Compound, Method, Ea of silver at the coverage reached on annealing [eV], E_segr [eV]
Ag–1% Ca with a grain size of 200 nm and Σ5(100) twist grain boundaries, VASP (PBEsol) with Borisov's relation, 0.810, -0.577